* NbW2MoC4 in Cmm2: r²SCAN calculated energy band gap 0.00 eV
* Sn2SbAs5 in Fmm2: HSE06 calculated energy band gap 0.00 eV
* RbNbS2 in P-6m2: GW (G₀W₀@HSE06) calculated energy band gap 1.33 eV
* SnGe7C4 in P3m1, uniaxial strain ∥ [11-20]: +0.5%: PBEsol calculated energy band gap 0.00 eV
* potassium metaniobate (KNbO3) in Amm2, (010) in-plane biaxial strain of +1.6%: DD-r2SCANH calculated energy band gap 4.11 eV
* Cu2CdSnSe3Te in Cm, (010) in-plane biaxial strain of -1%: r2SCAN0 calculated energy band gap 1.43 eV
* ZrVO4 in Pc: r²SCAN calculated energy band gap 0.43 eV
* bixbyite indium sesquioxide, (001) in-plane biaxial strain of +1.2%: HSE06 calculated energy band gap 2.51 eV [measured: unstrained In2O3 (Ia-3): band gap = 2.6 eV]
* BaCu2Ga in R-3m: r²SCAN calculated energy band gap 0.00 eV
* CdSe in R3m: PBEsol0 calculated energy band gap 2.02 eV [measured: CdSe (hexagonal, P63mc): band gap = 1.75 eV]
* CuBi2VO6 in C2/m, using the CuBi2MnO6 cell parameters: PBEsol calculated energy band gap 0.00 eV
* 2H-carborundum, uniaxial strain ∥ [11-20]: +0.5%: SOGGA11-X calculated energy band gap 5.06 eV [measured: unstrained SiC (2H, P63mc): band gap = 3.2 eV]
* SnGe8Si3 in Pmm2: LDA (remark: doubtful: the gap is so narrow that the bands may be crossed or inverted) calculated energy band gap 0.14 eV
* Au2Al2SSe3 in C2: HLE17 calculated energy band gap 2.44 eV
* PdMg in R-3m: r²SCAN calculated energy band gap 0.00 eV
* SrMgZn2H8 in Cmmm: DD-RSH-CAM calculated energy band gap 2.19 eV
* CsGeSbI6 in P312, 3 GPa: r²SCAN calculated energy band gap 2.26 eV
* Al2Ga3N4P in Imm2: HSE06 calculated energy band gap 0.95 eV
* HfVInC in P-3m1: HSE06 calculated energy band gap 0.00 eV
* InAl2P2Sb in Imm2: revPBE0 calculated energy band gap 1.85 eV
* ZrAs2O6F2 in P-3m1, 2 GPa: evGW@r2SCAN calculated energy band gap 7.67 eV
* Ca2BN2Br in R-3m, using the Ca2BN2Cl cell parameters: PBEsol+D3(BJ) calculated energy band gap 3.02 eV
* InAl2B2N5 in Imm2, uniaxial strain ∥ [001]: +1.5%: TPSS calculated energy band gap 2.06 eV
* h-BN in P63/mmc, +4.5% shear strain between [0001] and [1-100]: evGW@r2SCAN calculated energy band gap 6.66 eV [measured: unstrained BN (hexagonal, P63/mmc): band gap = 6.4 eV (approximate)]
* ZrRuAl2 in F-43m: r²SCAN calculated energy band gap 0.45 eV
* K2PtS2 in Immm: HSE06 calculated energy band gap 2.39 eV
* 3R-copper(I) aluminate, ε_biax = -3% in the (11-20) plane, all other strains zero: HSE06 calculated energy band gap 3.68 eV
* α-zinc pyrovanadate: r2SCAN+rVV10 calculated energy band gap 2.71 eV
* Ag5Pd in R32, using the Ag5In cell parameters: r2SCAN+D3(BJ) calculated energy band gap 0.00 eV
* Na3AgLi2Sb2 in P3m1: HSE06 calculated energy band gap 0.72 eV
* ZrFeRhGa in F-43m, 6 GPa: HSE06 calculated energy band gap 0.87 eV
* IrPdCuGa in F-43m: WC calculated energy band gap 0.00 eV